DFT results

crystal & symmetry & case & method & remark & surface energy [J/m²] \\
\hline
orthorhombic InPd$_{3}$(1 0 0) surface & Pmmn & 4.6 Å film & mBEEF & doubtful: it includes the strain energy of another functional's geometry & 1.11 \\
orthorhombic Ag$_{2}$SeO$_{4}$(0 0 1) surface & Fddd & 12.5 Å film & r2SCAN meta-GGA & - & 0.37 \\
tetragonal GaNi$_{2}$Sc$_{3}$(1 1 0) surface & P4/mmm & 11.2 Å film & DFT-LDA & doubtful: it includes the strain energy of another functional's geometry & 1.54 \\
HfZrB4 & P6/mmm & (11-20) surface, 9.4 Å film & r2SCAN meta-GGA & - & 3.68 \\
orthorhombic MoTa$_{5}$(0 1 0) surface & Cmmm & 13.8 Å film & HSE06 hybrid DFT & doubtful: it includes the strain energy of another functional's geometry & 2.79 \\
rhombohedral KAsF$_{6}$(11$\bar{2}$0) surface & R$\bar{3}$m & 11.2 Å film & r2SCAN meta-GGA & - & 0.12 \\
tetragonal Au$_{4}$PtSc$_{5}$(1 0 1) surface & P4/mmm & 6.6 Å film & HSE03 & doubtful: it includes the strain energy of another functional's geometry & 1.46 \\
La3RhAl3Ge2 & P-62m & (10-10) surface, 6.2 Å film & HSE06 hybrid DFT & doubtful: it includes the strain energy of another functional's geometry & 1.07 \\
tetragonal Cu$_{5}$Pt$_{4}$(0 0 1) surface & I4/mmm & 3.8 Å film & MEAM (force field) & - & 1.86 \\
tetragonal Y$_{2}$Ba$_{3}$O$_{6}$(1 0 1) surface & I4/mmm & 8.5 Å film & vdW-DF3-opt1 & doubtful: it includes the strain energy of another functional's geometry & 0.77 \\
cubic Ru$_{12}$W(0 0 1) surface & Im$\bar{3}$ & 7.1 Å film & PET-OMat-S (machine-learned potential) & - & 2.69 \\
ScInS2 & R-3m & (11-20) surface, 7.4 Å film & PET-OMAD-S (machine-learned potential) & - & 0.64 \\
orthorhombic GaIn$_{2}$Ba(0 1 0) surface & Amm2 & 7.6 Å film & GGA-PBEsol & - & 0.56 \\
monoclinic In$_{2}$Rb$_{2}$As$_{2}$O(0 1 0) surface & C2/m & 10.7 Å film & MACE-MPA-0 (machine-learned potential) & - & 0.39 \\
tetragonal Al$_{5}$Ni$_{3}$Pt$_{2}$(1 1 0) surface & P4/mmm & 6.3 Å film & HSE06 hybrid DFT & doubtful: it includes the strain energy of another functional's geometry & 1.45 \\
tetragonal ZnCoTi$_{2}$(1 1 0) surface & P4/mmm & 10.6 Å film & PET-OMat-S (machine-learned potential) & - & 1.63 \\